- single SnTe sheet adopting the SnS crystal structure, at -2% strain along the zigzag axis with the other axis held, uniform polarization reversal at fixed lattice, at the transition state: r2SCAN+rVV10 (remark: not checked against measurements) shortest Sn–Te bond length for 5-coordinate Sn 2.89 Å, largest Sn–Te interatomic distance for Sn with 5 neighbours 3.19 Å